Simulation summary

ruthenium diffusion along the CSL heterointerface of Cu(111) and Ta-terminated TaN(0001) in the WC structure, matched at 4:3 surface cells, rotated by 30°, TaN strained by -0.6% and -0.6%; r²SCAN (remark: this method missed its lab check; an idealized interface; may depend on the cell's width); energy of the Ru_Cu–V_Cu pair relative to the most stable Ru state there: 0.60 eV